Computed values

compound	symmetry	theory	remark	energy of mixing ΔE_mix (reference states: Hf3InN and Hf3ScN, both in space group Cmcm) [meV atom⁻¹]
orthorhombic Hf6InN2Sc	Amm2	r2SCAN+SOC	doubtful: it includes the strain energy of another functional's geometry	24.82